| Crystal | Case | Method | Atomic-sphere magnetic moment of the AlF group at t = 7.04 fs [μ_B] | Atomic-sphere magnetic moment of the AlF group at t = 14.48 fs [μ_B] | Atomic-sphere magnetic moment of the AlF group at t = 23.37 fs [μ_B] | Atomic-sphere magnetic moment of the AlF group at t = 37.62 fs [μ_B] | Atomic-sphere magnetic moment of the AlF group at t = 50.63 fs [μ_B] | Atomic-sphere magnetic moment of the AlF group at t = 66.79 fs [μ_B] |
|---|---|---|---|---|---|---|---|---|
| fluorinated α-Al2O3(0001), with 5.1 terminal F and 5.1 bridging F per nm² | recoil ejection of AlF from the surface, kick along the outward normal to the group AlF as a whole, which has 2 Al-O and 1 Al-F bonds to the surface and whose Al lies 1.61 Å below the highest atom, 1.37 nm² cell at 0 K, one trajectory after a recoil of 14.15 eV | r2SCAN molecular dynamics | 0.00 | 0.00 | 0.00 | 0.37 | 0.35 | 0.32 |